Simulation summary

When the (100) surface of YPt3P [I4mm] (5.9 Å film) is calculated with DFT-PBEsol, the surface energy is 1.76 J/m².

When the (112̄0) face of hexagonal Rh2 Sn3 [P6₃/mmc] (film 6.3 angstroms in thickness) is calculated with HSE12s (remark: doubtful: it includes the strain energy of another functional's geometry), the surface energy is 1.21 J/m².

We ran SevenNet-l3i5 (machine-learned potential) on the (001) face of monoclinic C4 Ta2 Ti3 [C2/m] (film 6.5 angstroms in thickness) and found that its surface energy is 2.25 J/m².

When the (001) face of orthorhombic thallium manganese trichloride [Pnma] (film 21.7 angstroms in thickness) is calculated with r²SCAN+rVV10, the surface energy is 0.27 J/m².

When the (100) face of tetragonal Si2 Ti1 Zr2 [P4/mbm] (film 6.8 angstroms in thickness) is calculated with HISS (remark: doubtful: it includes the strain energy of another functional's geometry), the surface energy is 2.62 J/m².

We ran DFT-PBEsol on the (110) face of tetragonal Co1 Ga1 Mn1 [I4mm] (film 4.2 angstroms in thickness) and found that its surface energy is 1.66 J/m².

We ran vdW-DF-C09 on the (100) surface of Co3Al2B2 [Cmmm] (5.8 Å film) (remark: doubtful: it includes the strain energy of another functional's geometry) and found that its surface energy is 3.22 J/m².

When the (010) face of orthorhombic Au1 Pd8 Sn2 [Immm] (film 10.8 angstroms in thickness) is calculated with r²SCAN+rVV10, the surface energy is 1.81 J/m².

We ran PBEsol+D3(BJ) on the (11-20) surface of KClF6 [R-3] (11.2 Å film) (remark: doubtful: it includes the strain energy of another functional's geometry) and found that its surface energy is 0.14 J/m².

We ran optB86b-vdW on the (112̄0) face of rhombohedral B1 Ga4 P5 [R3m] (film 7.4 angstroms in thickness) (remark: doubtful: it includes the strain energy of another functional's geometry) and found that its surface energy is 0.82 J/m².

We ran DFT-PBEsol on the (100) face of tetragonal As2 Ga4 N1 P1 [I4̄2m] (film 13.3 angstroms in thickness) and found that its surface energy is 1.17 J/m².

When the (010) face of orthorhombic B2 Fe1 Mn1 [Amm2] (film 8.7 angstroms in thickness) is calculated with HISS (remark: doubtful: it includes the strain energy of another functional's geometry), the surface energy is 2.82 J/m².

We ran DFT-PBEsol on the (010) face of orthorhombic C1 Ti1 V2 [Cmcm] (film 13.0 angstroms in thickness) and found that its surface energy is 2.70 J/m².

We ran DFT-HSE06 on the (100) face of monoclinic Sb1 Sc5 Se5 [C2/m] (film 17.3 angstroms in thickness) (remark: doubtful: it includes the strain energy of another functional's geometry) and found that its surface energy is 1.22 J/m².

When the (100) face of orthorhombic Ag1 Au2 [Cmcm] (film 8.2 angstroms in thickness) is calculated with EAM (force field), the surface energy is 1.01 J/m².

When the (100) surface of Rb2CrCl4 [I4/mmm] (9.9 Å film) is calculated with SevenNet-0 (machine-learned potential), the surface energy is 0.16 J/m².